## HfZrRuCo intermetallic in F-43m, cubic, (1 1 0)-oriented surface, 6.7 Å thick
r2SCAN results
density of electronic states g(E) within roughly 0.2 eV on either side of the Fermi level: 0.686 states/eV per atom
near-E_F spin polarization: -5.02 %
largest local magnetic moment (spin contribution): 1.479 μ_B

## ordered In0.625Al0.375Sb in Cm, monoclinic, neutral point defect V_In (site 1 of 5), 48-atom supercell, referenced to the pure elements
SevenNet-0+D3(BJ) (machine-learned potential) results
formation energy: 0.98 eV

## indium tin oxide In2Sn2O7 in C2/m, monoclinic
PBEsol results
formation enthalpy: -1.57 eV per atom

## platinum sulfide PtS2 in R-3m, rhombohedral, ultrathin sheet, 3-layer-thick film
LDA results
ionization energy: 5.94 eV

## barium copper bismuth sulfide Ba2Cu2BiS5 in C2/m, monoclinic
PET-MAD-S 1.6 (machine-learned potential) results
G_VRH: 25.56 GPa
VRH Young's modulus: 65.77 GPa
Poisson's ratio (Voigt–Reuss–Hill average): 0.287
longitudinal wave speed c_L in a polycrystal: 3.976 km s⁻¹
polycrystalline shear wave velocity: 2.174 km s⁻¹
elastic-constant Debye temperature T_D: 251.4 K

## (1 0 0)-oriented CaYSe2F surface in P4/nmm, tetragonal, 5.9 Å thick
BEEF-vdW results
remark: doubtful: the cell's symmetry or starting geometry may have kept it from a lower structure
electron affinity (EA): 4.84 eV

## Ta5Cu4Ge4 in I4/m, (101) surface, 3.4 Å film
HSE12s results
remark: doubtful: it includes the strain energy of another functional's geometry
surface energy per unit area: 2.30 J m-2

## FePd5, (010) film, about 11 Å thick, with Pt for the outermost Pd
PBEsol+DMFT results
calculated bandgap: 0.00 eV

## hafnium niobium vanadium nitride HfNb2VN4 in P3m1, trigonal, neutral point defect Nb_V, 32 atoms per supercell
SCAN results
density of electronic states g(E) within roughly 0.4 eV on either side of the Fermi level: 0.273 states/eV per atom

## barium titanium fluoride BaTiF5 in C2/c, monoclinic, neutral point defect V_F (site 1 of 3), 42 atoms per supercell
r2SCAN results
total spin moment per cell: 7 μ_B
largest local magnetic moment (spin contribution): 0.880 μ_B

## scandium iridium indium oxide Sc2IrInO8 in Cmmm, orthorhombic, neutral point defect Li_i, 24-atom supercell, referenced to the pure elements
PET-OMat-S (machine-learned potential) results
formation energy: -3.04 eV

## Hf5Fe4Al intermetallic in P4/mmm, tetragonal, (1 0 1)-oriented surface, 12.2 Å thick
PBEsol results
surface energy per unit area: 2.63 J m-2